DFT results

According to r²SCAN, monoclinic Sc$_5$MoN$_6$ (scandium molybdenum nitride) [C2/m] has a density of electronic states g(E) within roughly 0.4 eV on either side of the Fermi level of 0.381 states/eV per atom.
According to HSE03, Fe2PtPd [P2/m] has a density of electronic states g(E) within roughly 0.4 eV on either side of the Fermi level of 0.440 states/eV per atom, a degree of spin polarisation around E$_F$ of -56.79 % and a largest atomic spin magnetic moment of 3.442 μ_B.
At the r²SCAN level, sulfur at the oxygen position (next to 1 Mn) in orthorhombic Sr$_4$RuMnO$_8$ (strontium ruthenium manganese oxide) [Cmmm] (sublattice concentration 1/16) (remark: not the ground state; doubtful) shows a density of electronic states g(E) within roughly 0.4 eV on either side of the Fermi level of 0.158 states/eV per atom, a degree of spin polarisation around E$_F$ of -28.12 %, a total magnetic moment per cell of 12.08 μ_B and a largest atomic spin magnetic moment of 2.964 μ_B.
According to WC, cubic C1 Ge1 Y3 [Pm$\bar{3}$m] has a density of electronic states g(E) within roughly 0.4 eV on either side of the Fermi level of 0.417 states/eV per atom.
According to GFN1-xTB (tight binding), a neutral silicon monovacancy (site 3 of 3) in orthorhombic SiC (silicon carbide) [Imm2] (30-site supercell) has a density of electronic states g(E) within roughly 0.4 eV on either side of the Fermi level of 0.106 states/eV per atom.
At the GGA-PBEsol level, a neutral Al vacancy (site 1 of 3) in Sr2CaAl9 [R-3m] (48-atom cell) shows a density of electronic states g(E) within roughly 0.4 eV on either side of the Fermi level of 0.404 states/eV per atom.
According to r²SCAN, a neutral tin interstitial in tetragonal intermetallic Mg$_4$In$_4$Sn [I4/mmm] (27-site supercell) has a density of electronic states g(E) within roughly 0.4 eV on either side of the Fermi level of 0.368 states/eV per atom.
At the GGA-PBEsol level, neutral antisite magnesium on the iridium sublattice (6-fold site) in hexagonal intermetallic MgIr$_2$ [P6$_3$/mmc] (36-site supercell) shows a density of electronic states g(E) within roughly 0.4 eV on either side of the Fermi level of 0.711 states/eV per atom.
At the GAM level, trigonal intermetallic Pd$_7$Cu$_4$Ga [P$\bar{3}$m1] (remark: doubtful: the average over energy may be far from the value at the Fermi level itself, and can even change the other way) shows a density of electronic states g(E) within roughly 0.4 eV on either side of the Fermi level of 0.529 states/eV per atom.
At the GGA-PBEsol level, monoclinic intermetallic Pd$_3$AuCu$_2$Sn$_8$ [Pm] shows a density of electronic states g(E) within roughly 0.4 eV on either side of the Fermi level of 0.382 states/eV per atom and an alloy formation enthalpy from the R$\bar{3}$m parent compounds Pd$_2$CuSn$_4$ and Au$_2$CuSn$_4$ of -1.008 meV per atom.
According to r2SCAN-L, germanium at the carbon position in niobium gallium carbide MAX phase [P6$_3$/mmc] (sublattice concentration 1/8) has a density of electronic states g(E) within roughly 0.4 eV on either side of the Fermi level of 0.467 states/eV per atom.
At the r²SCAN level, orthorhombic TiNbSi$_4$ (titanium niobium silicide) [F222] shows a density of electronic states g(E) within roughly 0.4 eV on either side of the Fermi level of 0.268 states/eV per atom.
According to r2SCAN-L, neutral interstitial carbon in tetragonal intermetallic Rh$_4$Ni [I4/mmm] (25-site supercell) has a density of electronic states g(E) within roughly 0.4 eV on either side of the Fermi level of 1.397 states/eV per atom.
At the GGA-PBEsol level, S substituting for O (site 1 of 3) in γ-Ti3O5 [C2/c] (1 in 20) shows a density of electronic states g(E) within roughly 0.4 eV on either side of the Fermi level of 0.696 states/eV per atom.
According to GGA-PBEsol, hexagonal B1 Ge3 Mn5 [P6$_3$/mcm] has a density of electronic states g(E) within roughly 0.4 eV on either side of the Fermi level of 0.731 states/eV per atom, a degree of spin polarisation around E$_F$ of -12.16 % and a largest atomic spin magnetic moment of 2.126 μ_B.
According to HSE06, cubic intermetallic Ti$_3$Sn [Pm$\bar{3}$m] has a density of electronic states g(E) within roughly 0.4 eV on either side of the Fermi level of 0.897 states/eV per atom.
At the rev-vdW-DF2 level, triclinic P1 S19 Se4 Ta4 W8 [P1] shows a density of electronic states g(E) within roughly 0.4 eV on either side of the Fermi level of 0.406 states/eV per atom.
According to HSE06, substitutional lutetium in tetragonal Pt (platinum) [I4/mmm] (sublattice concentration 1/36) has a density of electronic states g(E) within roughly 0.4 eV on either side of the Fermi level of 1.063 states/eV per atom.
According to r2SCAN+rVV10, orthorhombic RuCo$_3$Si$_8$ (ruthenium cobalt silicide) [Fmmm] has a density of electronic states g(E) within roughly 0.4 eV on either side of the Fermi level of 0.410 states/eV per atom.
At the HSE06 level, rhombohedral intermetallic Ta$_2$V$_3$Mo [R$\bar{3}$m] shows a density of electronic states g(E) within roughly 0.4 eV on either side of the Fermi level of 0.404 states/eV per atom.
At the r²SCAN level, silicon at the aluminum position (8-fold site) in tetragonal intermetallic MoRu$_5$Al$_4$ [P4/mmm] (sublattice concentration 1/16) shows a density of electronic states g(E) within roughly 0.4 eV on either side of the Fermi level of 0.629 states/eV per atom.
At the HSE06 level, a neutral Rh interstitial in Sr2RhPt3Si4 [P-4m2] (30-atom cell) shows a density of electronic states g(E) within roughly 0.4 eV on either side of the Fermi level of 0.367 states/eV per atom.
At the GGA-PBEsol level, a neutral Ar interstitial in ZnSn4 [C2/c] (30-atom cell) (remark: doubtful: the cells may differ in a second way, such as a distortion that only some of them made, so their differences needn't come from the stated change) shows a density of electronic states g(E) within roughly 0.4 eV on either side of the Fermi level of 0.454 states/eV per atom.
At the GGA-PBEsol level, trigonal intermetallic InAuCuBi [P3m1] shows a density of electronic states g(E) within roughly 0.4 eV on either side of the Fermi level of 0.368 states/eV per atom.
According to r²SCAN, a neutral oxygen monovacancy (site 3 of 4) in orthorhombic WTi$_2$IrO$_8$ (tungsten titanium iridium oxide) [Cmm2] (24-site supercell) has a density of electronic states g(E) within roughly 0.4 eV on either side of the Fermi level of 0.112 states/eV per atom.
At the rVV10 level, neutral antisite aluminum on the silver sublattice (site 3 of 3) in tetragonal intermetallic Ag$_5$Al [P4/mmm] (24-site supercell) shows a density of electronic states g(E) within roughly 0.4 eV on either side of the Fermi level of 0.261 states/eV per atom.
According to GAM, Hf3Zr3GaBi2 [P-62m] has a density of electronic states g(E) within roughly 0.4 eV on either side of the Fermi level of 0.435 states/eV per atom.
At the HISS level, monoclinic intermetallic Pd$_2$Ni$_3$ [Pm] (remark: doubtful: the cells may be in different spin or electronic states, so their differences needn't come from the stated change) shows a density of electronic states g(E) within roughly 0.4 eV on either side of the Fermi level of 0.276 states/eV per atom, a degree of spin polarisation around E$_F$ of -24.55 % and a largest atomic spin magnetic moment of 1.390 μ_B.
According to GGA-PBEsol, CoPtNi3Al3 [P4mm] has a density of electronic states g(E) within roughly 0.4 eV on either side of the Fermi level of 0.712 states/eV per atom.
According to r²SCAN, tetragonal MnAgIn$_2$Te$_4$ (manganese silver indium telluride) [I$\bar{4}$2m] has a density of electronic states g(E) within roughly 0.4 eV on either side of the Fermi level of 0.297 states/eV per atom, a degree of spin polarisation around E$_F$ of -57.41 % and a largest atomic spin magnetic moment of 4.116 μ_B.
At the PBEsol+D3(BJ) level, Pb substituting for Ag (site 1 of 5) in Au3Ag12Cu [P4/mmm] (1 in 24) shows a density of electronic states g(E) within roughly 0.4 eV on either side of the Fermi level of 0.308 states/eV per atom.
According to LDA, bismuth at the magnesium position in rhombohedral Mg$_2$Sc$_3$MnS$_8$ (magnesium scandium manganese sulfide) [R$\bar{3}$m] (sublattice concentration 1/4) has a density of electronic states g(E) within roughly 0.4 eV on either side of the Fermi level of 0.143 states/eV per atom, a degree of spin polarisation around E$_F$ of 87.42 %, a total magnetic moment per cell of 8.999 μ_B and a largest atomic spin magnetic moment of 4.119 μ_B.